Simulation summary

VASP (PBEsol with hybrid band edges) run on Be-doped BAs (10^19.51 cm⁻³) grown at 900 °C with an anion share of 1 finished: log10 of the hole concentration in cm⁻³ = 19.51, base-10 logarithm of the compensating charge per cubic centimeter = 12.54, solute supersaturation Δμ = 0.139 eV
VASP (PBEsol) run on As-doped ZnTe (10^18.3 cm⁻³) grown at 700 °C with an anion share of 0.25 finished: log10 of the hole concentration in cm⁻³ = 18.17, solute supersaturation Δμ = -0.743 eV
Our DFT code (r²SCAN) run on GaAs, doped with 10^18.3 cm⁻³ Be, grown at 600 °C with anion share 0.5 finished: log10 of the hole concentration in cm⁻³ = 18.30, solute supersaturation Δμ = -0.790 eV
HSE (25% exact exchange in Si, 33% in Ge) defect energies with mass action run on Si, doped with 10^19.4 cm⁻³ Ga, grown at 1200 °C with 10^−3.5 bar of hydrogen finished: log10 of the hole concentration in cm⁻³ = 19.40, log10 of the solubility limit in cm⁻³ = 20.06, solute supersaturation Δμ = -0.341 eV
Our DFT code (r²SCAN) run on WS2, doped with 10^20.38 cm⁻³ Nb, grown at 1100 °C with anion share 0.75 finished: log10 of the hole concentration in cm⁻³ = 20.38, acceptor level above the valence band maximum = 0.110 eV, solute supersaturation Δμ = -0.334 eV
VASP (PBEsol with hybrid band edges) run on crystal of BP with beryllium doping of 10^19.2 per cm³, thermally annealed at 925 °C following 1100 °C growth at anion share 1 under hydrogen at 10^−2 bar finished: log10 of the hole concentration in cm⁻³ = 19.10, acceptor level above the valence band maximum = 0.0792 eV, log10 of the solubility limit in cm⁻³ = 18.29, solute supersaturation Δμ = 0.494 eV
VASP (PBEsol with hybrid band edges) run on 4H-SiC, doped with 10^19.2 cm⁻³ Al, grown at 1600 °C with anion share 1 finished: log10 of the hole concentration in cm⁻³ = 16.80, acceptor level above the valence band maximum = 0.354 eV, log10 of the solubility limit in cm⁻³ = 19.46, solute supersaturation Δμ = -0.162 eV
Our DFT code (r²SCAN) run on Cd-doped GaSe (10^16.2 cm⁻³) grown at 750 °C with an anion share of 0.9 finished: log10 of the hole concentration in cm⁻³ = 16.11, acceptor level above the valence band maximum = 0.124 eV, solute supersaturation Δμ = -0.405 eV